{"formula": "monoclinic HfO2", "sg": "P21/c", "case": "La on Hf's site next to a vacancy of O, charge +2, spin 1/2, on the O site with 3 Hf at a mean 2.08 Å, about C1 symmetry, nucleus: O with 3 Hf at 2.13 to 2.59 Å and 1 O at 2.39 Å, with the most spin", "xc": "DD-PBE0 on HSE06 geometries", "isotropic hyperfine parameter a for ¹⁷O [MHz]": -46.5, "electron–nuclear dipolar coupling constant T for ¹⁷O (A∥ = A_iso + 2T) [MHz]": -108, "electric quadrupole interaction constant eQV_zz/h of O-17 [MHz]": -11.0, "local spin population from Voronoi analysis [electrons]": 0.699}
{"formula": "low quartz (SiO2)", "case": "N_O–C_Si, charge 0, spin 1/2, about C1 symmetry, nucleus: O with 2 Si at 1.62 Å, 2.71 Å from the atom with the most spin", "xc": "PBEsol on HSE06 geometries", "isotropic hyperfine parameter a for ¹⁷O [MHz]": -2.64, "electron–nuclear dipolar coupling constant T for ¹⁷O (A∥ = A_iso + 2T) [MHz]": -1.32, "electric quadrupole interaction constant eQV_zz/h of O-17 [MHz]": -5.42, "local spin population from Voronoi analysis [electrons]": 0.007}
{"formula": "corundum (Al2O3)", "case": "H_i–v_Al, charge -1, spin 1/2, about C1 symmetry, nucleus: O with 3 Al at 1.78 to 1.86 Å and 1 H at 2.04 Å, 3.14 Å from the atom with the most spin", "xc": "DD-PBE0 on HSE06 geometries", "isotropic hyperfine parameter a for ¹⁷O [MHz]": -3.01, "electron–nuclear dipolar coupling constant T for ¹⁷O (A∥ = A_iso + 2T) [MHz]": -2.22, "electric quadrupole interaction constant eQV_zz/h of O-17 [MHz]": -1.85, "local spin population from Voronoi analysis [electrons]": 0.011}